Computed values

- AgInGa11 (#12): r2SCAN real part of the dielectric constant at a wavelength of 633 nm -44, optical dielectric constant (imaginary part, 633 nm) 28
- Ti2IrPt (#123): r2SCAN real part of the dielectric constant at a wavelength of 633 nm 2.2, optical dielectric constant (imaginary part, 633 nm) 25
- Cs3Tl2I2Br5 (#139): r2SCAN+rVV10 real part of the dielectric constant at a wavelength of 633 nm 4.0, optical dielectric constant (imaginary part, 633 nm) 1.5
- CaRh2In (#123): r2SCAN real part of the dielectric constant at a wavelength of 633 nm -6.2, optical dielectric constant (imaginary part, 633 nm) 16